Computed values

Formula & Space group & Case & Theory & Remark & Result \\
\hline
Na2PdClBr3 & Amm2 & - & SevenNet-0 (machine-learned potential) & without LO-TO splitting & highest optical phonon frequency at Γ 295 cm⁻¹ \\
HfAu & P4/nmm & - & MS2 & - & volume per atom 18.7 Å3/atom \\
body-centered cubic molybdenum & - & - & r2SCAN & - & 300 K electron mean free path 13.25 nm \\
SrPd$_2$SiSb & I4mm & - & LDA & - & formation energy per atom -0.80 eV/atom \\
PdAgC$_2$ & R$\bar{3}$m & - & MACE-MPA-0 (machine-learned potential) & doubtful: it relaxed to a cell whose proportions differ from the given one's by over 8% & formation energy per atom 1.58 eV/atom \\
MgMoN2 & P63/mmc & -1% uniaxial strain along [0001] & DD-r²SCANH & - & calculated min. direct gap 2.200 eV \\
ZrAl$_2$ (zirconium dialuminide) & P6/mmm & -1.5% uniaxial strain along [1-100] & vdW-DF3-opt2 & - & lowest zone-center optical phonon frequency (negative if imaginary) 138.7 cm⁻¹ \\
CaLiZrIn & F$\bar{4}$3m & - & HSE12s+SOC & - & K$_0$ 52 GPa \\
Hf$_3$Zr$_2$TiSn$_2$ & Fmmm & - & r2SCAN & - & volume per atom 21.2 Å3/atom \\
BaYAgSSe$_2$ & Cmcm & - & PET-MAD-S 1.6+D3(BJ) (machine-learned potential) & without LO-TO splitting & highest optical phonon frequency at Γ 263 cm⁻¹ \\
Cd$_3$SeTe$_2$ & I$\bar{4}$m2 & - & LDA & - & calculated band gap E$_g$ 0.54 eV \\
InGa$_4$P$_3$As$_2$ & I$\bar{4}$m2 & - & r2SCAN & - & cell length a 3.967 Å; unit-cell parameter c 28.27 Å; ρ$_{calc}$ 4.751 g cm⁻³; mean nearest-neighbour distance 2.418 Å \\
Ru$_2$CuAl$_3$ & P4/mmm & - & r2SCAN & - & lowest zone-center optical phonon frequency (negative if imaginary) 120.1 cm⁻¹ \\
MnP-type nickel monosilicide & Pnma & +2% biaxial strain in the (100) plane, other dimensions held & r2SCAN & doubtful & near-Fermi-level density of states (DOS, window half-width ≈ 0.2 eV) 0.254 states/eV per atom \\
IrRh$_2$ & Immm & - & LDA & - & volume per atom 13.4 Å3/atom \\
HgO$_2$ (mercury peroxide) & Pa$\bar{3}$ & - & r2SCAN & - & ρ$_{calc}$ 9.343 g cm⁻³; mean nearest-neighbour distance 1.773 Å; cell length a 5.489 Å; average of the 6 shortest interatomic distances from the Hg site 2.398 Å \\
In3Al2P5 & I-4m2 & - & PBEsol & - & K$_0$ 75 GPa \\
NbMoSi4 & C2/m & - & PBEsol & - & longitudinal sound speed in the polycrystalline material 8.229 km s⁻¹; speed of sound (shear waves, polycrystal) 5.088 km s⁻¹; θ$_D$ from the mean sound velocity 695.5 K \\
Mg$_2$CdZn$_3$Te$_6$ & P3m1 & +2.4% biaxial strain in the (0001) plane & evGW0@r²SCAN & - & calculated band gap E$_g$ 2.31 eV \\
LaNi2SbC & Cmcm & - & PBEsol & - & K$_0$ 115 GPa \\
Ca$_2$SF$_2$ & P$\bar{3}$m1 & +1.5% shear strain between [0001] and [1-100] & LDA & - & strain energy 0.619 meV per atom; τ 0.827 GPa \\
Hg$_2$AsI$_2$ & P$\bar{1}$ & - & r²SCAN+D3(BJ) & - & average electron effective mass 0.43 mₑ \\
Y$_2$IrSi & Amm2 & - & rev-vdW-DF2 & - & near-Fermi-level density of states (DOS, window half-width ≈ 0.2 eV) 0.665 states/eV per atom; Fermi velocity averaged over the Fermi surface 3.218 10⁵ m/s \\
Rh5Zn & P4/mmm & - & mBEEF & - & volume per atom 13.5 Å3/atom \\